{"compound": "C12H12Br2Cl2AuN2", "space_group": "P-1", "method": "rVV10", "density of states within about 0.4 eV of the Fermi level [states/eV per atom]": 0.091}
{"compound": "stannite ZnCu₂SiTe₄", "system": "+1.5% biaxial strain parallel to (110)", "method": "PET-OMat-S (machine-learned potential)", "energy relative to the unstrained cell [meV/atom]": 3.839, "mean in-plane stress, positive in tension [GPa]": 1.448}